Simulation summary

With DFT-r2SCAN, we obtain for Ca4ZnGa [P4/mmm, no. 123] an E_form of -0.27 eV per atom. With DFT-r2SCAN, we obtain for VZn5 [Cmmm, no. 65] an E_form of -0.05 eV per atom. Calculations on La3Au4Ge4 [C2/m, no. 12] with DFT-r2SCAN yield an E_form of -0.83 eV per atom. Calculations on Ba6BiSe2I3 [C2/m, no. 12] with r²SCAN+rVV10 yield an E_form of -1.88 eV per atom. Calculations on YMgRu [P-62m, no. 189] with DFT-r2SCAN yield an E_form of -0.19 eV per atom. With DFT-r2SCAN, we obtain for Mg3Ag6Al2 [P-1] an E_form of -0.09 eV per atom. With r²SCAN+rVV10, we obtain for Y7CoCl12 [R-3] an E_form of -2.23 eV per atom. Calculations on LaRuAl4 [Pmma] with DFT-r2SCAN yield an E_form of -0.62 eV per atom. With DFT-r2SCAN, we obtain for ordered Ta0.5Nb0.5As2 [Cm, no. 8] an E_form of -0.57 eV per atom. Calculations on LaNi2Al2 [Fddd] with DFT-r2SCAN yield an E_form of -0.52 eV per atom. Calculations on NaPbMnCl6 [C2, no. 5] with r²SCAN+U+rVV10 yield an E_form of -1.44 eV per atom. With DFT-r2SCAN, we obtain for Sc3TiCo8 [R3m, no. 160] an E_form of -0.25 eV per atom. Calculations on Y4ZrSb5 [I4/mmm] with r²SCAN+rVV10 yield an E_form of -1.25 eV per atom. Calculations on Cu3Ti4O12 [Im-3, no. 204] with DFT-r2SCAN yield an E_form of -2.29 eV per atom. Calculations on Rb2La2US6 [C2/m, no. 12] with r²SCAN+rVV10 yield an E_form of -2.06 eV per atom. With DFT-r2SCAN, we obtain for HfZr2Ni2AuZn3 [Amm2, no. 38] an E_form of -0.47 eV per atom. Calculations on Ca2Rh4Sn3Sb [P-4m2, no. 115] with DFT-r2SCAN yield an E_form of -0.67 eV per atom. With r²SCAN+rVV10, we obtain for ScZrTe4 [P2/m, no. 10] an E_form of -1.08 eV per atom. Calculations on TiTa2NbC4 [P2/m, no. 10] with DFT-r2SCAN yield an E_form of -0.79 eV per atom. With DFT-r2SCAN, we obtain for Ag2CuSn [P4/mmm, no. 123] an E_form of 0.12 eV per atom. Calculations on Ba2Eu2Bi2O [I4/mmm, no. 139] with r²SCAN+rVV10 yield an E_form of -1.79 eV per atom. Calculations on La3PdAg [C2/m, no. 12] with DFT-r2SCAN yield an E_form of -0.40 eV per atom. With DFT-r2SCAN, we obtain for Mg14CrBi [Amm2, no. 38] an E_form of 0.02 eV per atom. Calculations on FeNi6Pt2 [C2/m, no. 12] with DFT-r2SCAN yield an E_form of -0.09 eV per atom. With DFT-r2SCAN, we obtain for Mg8Ir2In [Cm, no. 8] an E_form of -0.21 eV per atom. Calculations on CoAt2 [I-42d, no. 122] with r²SCAN+rVV10 yield an E_form of -0.03 eV per atom. Calculations on Ta2Pd9Sn [P4/mmm] with DFT-r2SCAN yield an E_form of -0.44 eV per atom. Calculations on Y4PNS2 [P2/m, no. 10] with DFT-r2SCAN yield an E_form of -2.06 eV per atom. Calculations on CsKGeSe2S [C2/m, no. 12] with r²SCAN+rVV10 yield an E_form of -1.07 eV per atom. Calculations on Li4Ho3SbSe8 [R-3m] with DFT-r2SCAN yield an E_form of -1.65 eV per atom. Calculations on PrPd2Si2 [I4/mmm, no. 139] with DFT-r2SCAN yield an E_form of -0.96 eV per atom. With DFT-r2SCAN, we obtain for ZrTi2In4 [I4/mmm] an E_form of -0.25 eV per atom.